DFT (r2SCAN) run on Pb at the Σ5 (310)[001] symmetric tilt grain boundary in fcc Cu, one solute atom per 0.81 nm² (remark: not checked against measurements) finished: E_seg^FS (substitutional site in bulk Cu → most stable site on either fracture surface, negative = bound) = -2.67 eV